[DD-RSH-CAM] 4H-SiC [P63mc], Cu on Si's site, on the 2b site with 4 C neighbours at a mean 1.89 Å: nearest-neighbor Cu-C distance (charge state +1) = 2.02 Å, displacement of Cu from the lattice site in charge state +1 = 0.02 Å, nearest-neighbor Cu-C distance (charge state 0) = 2.01 Å, displacement of Cu from the lattice site in charge state 0 = 0.01 Å, nearest-neighbor Cu-C distance (charge state -1) = 1.98 Å, displacement of Cu from the lattice site in charge state -1 = 0.09 Å
[DD-RSH-CAM] carbon (C) [Fd-3m, cubic], Cu at a substitutional site (Cu_C): nearest-neighbor Cu-C distance (charge state -1) = 1.76 Å, displacement of Cu from the lattice site in charge state -1 = 0.09 Å, nearest-neighbor Cu-C distance (charge state -2) = 1.77 Å, displacement of Cu from the lattice site in charge state -2 = 0.04 Å